Simulation summary

1. Mg diffusion along the Σ5(210)[001] STGB in fcc Cu: r²SCAN (remark: this method missed its lab check; may depend on the cell's width) migration barrier of the Mg interstitial or interstitialcy (along [1-20]) 1.49 eV